Simulation summary

| Formula | Symmetry | Case | Functional | Remark | Work function Φ [eV] |
|---|---|---|---|---|---|
| CaRh₂GeP(100) | I4mm, No. 107 | 4.0 Å slab | r²SCAN+D3(BJ) | - | 4.11 |
| V5CoPt4 | P4/mmm | (110) surface, 7.5 Å film | vdW-DF3-opt2 | - | 5.01 |
| In2Ga4Te5Se | - | I substituting for Te (site 3 of 5) in a sheet, 1 in 15 | r²SCAN+D4 | doubtful | 3.56 |
| CsCl-type ScCo(110) | - | 13.0 Å slab | HSE06 hybrid DFT | doubtful | 4.14 |